compound & case & method & remark & result \\
\hline
atomic Cl adsorbed on bare bixbyite Y2O3(111) & coverage 0.52 per nm² & rev-vdW-DF2//r²SCAN+rVV10 & not checked against measurements; the gap nearly closes, so it's sensitive to the cell and method & adsorption energy, negative when adsorption is favourable -2.68 eV; energy of adsorption from half an isolated Cl2 molecule -1.27 eV \\
amorphous InGaZnO4 cooled from the melt at 3 K/ps & O atom (bonded to 1 In, 1 Ga and 1 Zn; 3.38 Å from the defect) at interstitial H (charge -1; as a hydroxyl; nearest metals Ga at 2.4 Å, Zn at 2.5 Å, Zn at 2.9 Å, Zn at 2.9 Å and Ga at 3.1 Å) & HSE06 on r²SCAN geometries & such values missed their lab check; a learned potential made the glass; metals trap two of the electrons, and in HSE06 such forms are almost never as stable as charge +1 & oxygen-17 quadrupolar coupling C_Q 4.72 MHz \\